{"formula": "(111) face of silicon with one hydrogen atom chemisorbed on each outermost atom", "case": "band of the bend of SiH bonded to three Si (6 modes per cell) at the reacting site after the step Si-H* + MoO2Cl2 → Si-MoO2Cl* + HCl, 1.2 nm² supercell", "xc": "r2SCAN+rVV10", "remark": "the product may have lower forms", "harmonic wavenumber of the lowest mode in the band [cm^-1]": 620, "maximum harmonic wavenumber among the band's modes [cm^-1]": 636}
{"formula": "amorphous SiO2 with 2.1 OSiMe3/nm² and 2.1 OH/nm²", "case": "band of the O-H stretch of weakly hydrogen-bonded OH bonded to Si (2 modes per cell), 1.5 nm² supercell", "xc": "r2SCAN+rVV10", "remark": "such values missed their lab check in r2SCAN+rVV10; one small patch, and a learned potential made the glass", "harmonic wavenumber of the lowest mode in the band [cm^-1]": 3719, "maximum harmonic wavenumber among the band's modes [cm^-1]": 3734, "harmonic vibrational wavenumber for light polarised along the surface normal [cm^-1]": 3720, "band position (harmonic, electric vector parallel to the surface) [cm^-1]": 3729}